gaseous ZnMe(nPr), name: methyl(propyl)zinc by ωB97X-D3(BJ) → E_ZPE 3.507 eV
tetragonal (P42/nmc) HfO2:Er with Er at a cation-site fraction of 18.8% and compensating V_O at an O-site fraction of 4.69%, unstressed, disorder represented by a single Hf26Er6O61 quasirandom cell by r²SCAN+rVV10 (remark: not checked against measurements; the tetragonal cell is distorted, and is tetragonal only on average; nearer to cubic than to tetragonal; 4f levels left out) → calculated band-gap energy (counting any defect levels) 4.70 eV
gaseous SiMe2(iPr)⁻, singlet, anion of: isopropyldimethylsilicon by ωB97X-D3(BJ) → E_ZPE 4.505 eV
non-crystalline In-Ga oxide of metal composition In:Ga = 1:1, Ga atom (bonded to 5 O at 1.85 to 2.07 Å), no defects, quench #1 by HSE06 on r²SCAN geometries (remark: such values missed their lab check; a learned potential made the glass; the sign means little, as η is near 1) → NQCC C_Q for Ga-71 -18.5 MHz
otherwise bare Ge(001)-(2×1) strained +1.5% in plane, reaction SiH2* → SiH* + H* (decomposition of an adsorbed fragment; the group's H moves to a surface Ge atom that is bonded to its site) bridging neighbouring atoms of two dimers in one row (Ge and Ge), surface cell area 2.64 nm² by r²SCAN+rVV10 (remark: a state with two lone dangling bonds may have a lower, spin-polarized form) → length of the newly formed H-Ge bond in the product 1.54 angstrom
the reaction Ir(acac)(CO)2* → Ir(CO)2* + acac* on Ir(111), acac: acetylacetonate by harmonic transition-state theory on r²SCAN+rVV10//rev-vdW-DF2 (remark: the same calculation in rev-vdW-DF2 missed its lab check on barriers; a much lower path may exist; DFT didn't follow the whole path) → lg(k_fwd/s⁻¹) at 200 °C 0.5, lg(k_fwd/s⁻¹) at 300 °C 2.6, lg(k_fwd/s⁻¹) at 400 °C 4.0, log10 of the reverse reaction rate per site in s⁻¹ at unit coverages and 300 °C 5.5, base-10 logarithm of the reactive sticking coefficient at 300 °C 0.0
amorphous Al2O3 with 7.2 OH per nm², tetrakis(tert-butoxo)hafnium adsorbed, 2.22 nm² cell, gas at 10 Pa by transition-state theory on optB88-vdW//r²SCAN+rVV10 (remark: not checked against measurements; includes a surface proton's move; one patch of a glass that a learned potential made; the slab has a lower form) → log10 θeq of the intact molecule at 250 °C, neglecting reactions -0.2
hydroxylated wurtzite ZnO(0001), with 5.6 bridging OH per nm², reacted EtOH (split into C2H5O (on Zn) and H (on O)), coverage 0.92 per nm² by r²SCAN on r²SCAN+rVV10 geometries (remark: the slab has an unscreened polarization field; other products may be lower) → vacuum-level shift upon adsorption (vs. the adsorbate-free surface) 0.99 eV